DFT results

compound, symmetry, observed, method, result
CsCmS4, P4/nbm, -, r2SCAN+rVV10, distance to the next valence band of its spin 0.61 eV
Cr2O3 (chromium sesquioxide), Pbcn, "Cr2O3 (Al2O3 type, R-3c): Curie-Weiss temperature = -485 K; Cr2O3 (corundum, R-3c): Néel temperature = 33 °C, or 306 K (approximate)", r2SCAN+U, Neel temperature 105 K; mean field temperature 183 K; Curie Weiss temperature 0.62 K; magnon bandwidth 45 meV; fastest magnon speed 6.0 km/s; slowest magnon speed 3.5 km/s
KAc2NpO6(O2), P2/m, -, r2SCAN, r2SCAN gap without the coupling 0.85 eV
Cu2SnS3, Fdd2, -, r2SCAN, "electrons per atom (filled shells, Cu 3d) 9.7; band centre from the Fermi level (filled shells, Cu 3d) -2.24 eV; electrons per atom (filled shells, Sn 5s) 1.3; band centre from the Fermi level (filled shells, Sn 5s) -9.11 eV; electrons per atom (filled shells, Sn 5p) 1.9; electrons per atom (filled shells, S 3p) 4.8"
La2Ag2In3, C2/m, -, r2SCAN, field gradient Vzz (La) 3.32 ×10²¹ V/m²; field gradient's asymmetry (La) 0.31; quadrupole coupling size (La) 16.6 MHz; highest NQR line (La) 3.51 MHz; field gradient Vzz (Ag) -2.02 ×10²¹ V/m²; field gradient's asymmetry (Ag) 1
C4H14F2N2O10P2U2, P-1, -, r2SCAN with spin–orbit coupling, valence spin splitting 0.00 meV; valence spin splitting coefficient α 0.00 eV Å; conduction spin splitting 0.00 meV; conduction spin splitting coefficient α 0.00 eV Å
LiAgBr2, P-4m2, -, r2SCAN+rVV10, mean Bader basin volume (Li) 3.8 Å³; mean Bader basin volume (Ag) 24.8 Å³; mean Bader basin volume (Br) 39.5 Å³
NiO2 (nickel(IV) oxide), P6_3/mmc, -, r2SCAN+U+rVV10 shifted to the HSE06 gap, refractive index at 589 nm (across c) 3.42; refractive index at 589 nm (along c) 2.55
SnTa3S8, P6_3mc, -, r2SCAN, "electrons per atom (filled shells, Sn 5s) 1.7; band centre from the Fermi level (filled shells, Sn 5s) -6.03 eV; electrons per atom (filled shells, Sn 5p) 1.7; electrons per atom (filled shells, Ta 5d) 3.6; electrons per atom (filled shells, S 3p) 4.5; band centre from the Fermi level (filled shells, S 3p) -3.58 eV"
NiPtZn2, I4/mmm, -, r2SCAN, shear modulus 61.7 GPa; Young's modulus 166 GPa; Poisson ratio 0.35; density 12.3 g/cm³; hydrostatic bulk modulus 182 GPa; universal anisotropy index 1.5
MgNiPdO4, Imma, -, r2SCAN+U, theoretical least direct gap 0.35 eV
Ac2AlVO6, C2/m, -, r2SCAN+U, "sizes of spin moments (with spin-orbit coupling, V) 1.49 μB"
Ca2NiSbO6, P-1, -, r2SCAN+U, theoretical band gap 0.56 eV
Nb3VIr4, P2/m, -, r2SCAN, mean Bader charge (Nb) 1.24 e; mean Bader charge (V) 1.19 e; mean Bader charge (Ir) -1.23 e
SrCaAgGe, F-43m, -, r2SCAN, "electrons per atom (filled shells, Ag 4d) 9.9; band centre from the Fermi level (filled shells, Ag 4d) -4.71 eV; electrons per atom (filled shells, Ge 4s) 1.7; band centre from the Fermi level (filled shells, Ge 4s) -7.70 eV; electrons per atom (filled shells, Ge 4p) 4.0; band centre from the Fermi level (filled shells, Ge 4p) -1.22 eV"
ZrAgAu2, Pmmn, -, r2SCAN, states at the Fermi level 0.51 per eV per atom